crystal, symmetry, case, theory, remark, result
CdMoO6Si, P312, +1.2% [1-100] uniaxial strain, HSE06@PBE, -, calculated band gap 3.58 eV
Li2BiNbO6, Fm-3m, -, DFT-r2SCAN, -, density 5.291 g/cm³; mean distance to the nearest neighbour 2.144 Å; lattice constant a 8.026 Å; mean distance from the Bi site to its 6 nearest neighbours 2.055 Å
As3Ca2In3, P4mm, -, DFT-PBEsol, -, density of states within about 0.2 eV of the Fermi level 0.283 states/eV per atom; shear modulus (Hill average) 21.16 GPa; Young's modulus (Hill average) 54.70 GPa; elastic constant C11 72.98 GPa; elastic constant C12 48.28 GPa; elastic constant C13 25.38 GPa
Pd3Pb2S2, R-3m, "+2% uniaxial strain along [11-20], other dimensions held", PET-MAD-S 1.6 (machine-learned potential), -, "energy relative to the unstrained cell 1.743 meV/atom; uniaxial stress, positive in tension 1.310 GPa"
GeO8Sn3, Pmmm, under +0.75% shear between [001] and [010], PBE0@PBE, -, calculated band gap 2.86 eV
Ge2Pb2Y, P-3m1, -, PET-MAD-S 1.6 (machine-learned potential), without LO-TO splitting, highest zone-center phonon frequency 192 cm⁻¹
Al4CoNiRu2, Cmmm, (001)-plane biaxial strain: -3%, DFT-PBEsol, -, "density of states within about 0.2 eV of the Fermi level 0.519 states/eV per atom; energy relative to the unstrained cell 25.06 meV/atom; mean in-plane stress, positive in tension -10.60 GPa"
SnGe, P63/mmc, -, DFT (LDA), -, volume 22.9 Å³ per atom
Ge5Si3, P3m1, +3.6% [1-100] uniaxial strain, Tersoff (force field), -, "energy relative to the unstrained cell 12.22 meV/atom; uniaxial stress, positive in tension 5.030 GPa"
Ir3ZnN, Pm-3m, -, DFT-PBE, -, volume 13.6 Å³ per atom
Hf2ZrTiO8, P2/m, +1% uniaxial strain along [001], DFT-PBEsol, doubtful, mean electron effective mass 1.49 electron masses
NdFeNi4, P-6m2, -, MACE-MPA-0 (machine-learned potential), -, volume 14.5 Å³ per atom